Simulation summary

Al2NP (R3m), +2.4% biaxial strain in the (0001) plane by vdW-DF-cx => frequency of the lowest Γ-point optical mode (negative values denote imaginary frequencies) 146.9 cm^-1
zinc-blende AlP (F-43m) by DFT-LDA => average volume per atom 20 Å3/atom
In₄Sn (C2/m), -0.75% biaxial strain parallel to (001) by GGA-PBE => density of electronic states g(E) within roughly 0.2 eV on either side of the Fermi level 0.450 states/eV per atom, average in-plane stress (σxx + σyy)/2 (tensile > 0) -0.655 GPa
Sr₂ZrRuO₆ (C2/m) by MACE-MPA-0 (machine-learned potential) => bulk modulus B 154 GPa
beta-molybdenum disilicide (P6₂22), +1% biaxial strain parallel to (0001) by GGA-PBE (remark: doubtful: the gap is so narrow that the bands may be crossed or inverted) => theoretical Eg^dir 0.435 eV
marcasite-type ruthenium ditelluride, +2.4% [100] uniaxial strain by HSE06@PBE => theoretical Eg^dir 1.557 eV
L10 NiCu (P4/mmm) by optB88-vdW => mean carrier speed at the Fermi energy 2.786 10⁵ m/s
Ba₄Al₂TaNbO₁₂ (I4/mmm) by GGA-PBE => polycrystalline shear modulus in the Voigt-Reuss-Hill approximation 102.3 GPa, polycrystalline Young's modulus (Hill) 251.2 GPa, elastic modulus C11 320.1 GPa, elastic modulus C12 77.57 GPa, elastic modulus C13 99.09 GPa, elastic modulus C33 210.6 GPa
LaGe₂TaO₆ (P4/mmm) by GGA-PBEsol => average volume per atom 15 Å3/atom
14H-silicon carbide, +1.6% [112̄0] uniaxial strain by HSE06@PBE => theoretical energy gap 2.6 eV; vs measured: unstrained SiC (4H, P63mc): band gap 3.2 eV (298 K)
Ba₂MnFeO₆ (P4/mmm), +2% biaxial strain parallel to (001) by GGA-PBEsol => strain along the (001) plane normal -1.478 %
zinc blende indium antimonide (F4̄3m) by PET-OMAD-S (machine-learned potential) => empirical Vickers hardness estimate 3.540 GPa, longitudinal sound velocity vl (polycrystalline) 3.751 km/s, transverse acoustic velocity vT in polycrystalline form 2.032 km/s, Debye characteristic temperature from elastic data 207.2 K; vs measured: Knoop hardness 223 kgf/mm² (zincblende, 300 K), longitudinal speed of sound 3.8 km/s, transverse speed of sound 1.91 km/s (293 K), Debye temperature 208 K (zincblende, from elastic constants, referred to 0 K)